Simulation summary

With ωB97M-V//ωB97X-D3(BJ), we obtain for the gas-phase dissociation SiH2Me⁻ → SiH2 + CH3⁻ (remark: not checked against measurements) a fragmentation energy at 0 K of 3.79 eV.